{"formula": "CuAuBa₂ (010)", "sg": "#38", "case": "11.3 Å film", "xc": "AM05", "work function [eV]": 1.5}
{"formula": "Pt₃Te₈ (0001)", "sg": "#148", "case": "10.8 Å film", "xc": "HISS", "work function [eV]": 4.9}
{"formula": "RuNbO4", "sg": "I41md", "xc": "PBEsol", "remark": "doubtful", "cell volume per atom [Å3/atom]": 11}
{"formula": "Ti₂CoGe₂", "sg": "#127", "xc": "SOGGA", "theoretical bandgap [eV]": 0.0}
{"formula": "GaYLa₂N", "sg": "#123", "xc": "HSE06", "DOS near EF (about ±0.4 eV) [states/eV per atom]": 0.377}
{"formula": "Re₆V₅Si", "sg": "#65", "xc": "r²SCAN", "cell volume per atom [Å3/atom]": 14}
{"formula": "GaFeKH₆", "sg": "#5", "xc": "r²SCAN", "cell volume per atom [Å3/atom]": 10}
{"formula": "defect chalcopyrite Al₂HgS₄", "case": "neutral V_Al (site 1 of 2), 35-atom cell", "xc": "r²SCAN", "average displacement of first-nearest-neighbor atoms away from the defect site [Å]": -0.095, "max. displacement of host atoms [Å]": 0.602}